DFT results

Within r²SCAN+rVV10, Cs4Th3PuS8 in R-3m is found to have a DOS at E_F of 0.44 per eV per atom. Within DFT (r2SCAN), ScZrAu2 in P4/mmm is found to have a R at λ = 450 nm of 30 %, a R at λ = 550 nm of 44 %, a R at λ = 633 nm of 55 % and a R at λ = 650 nm of 57 %.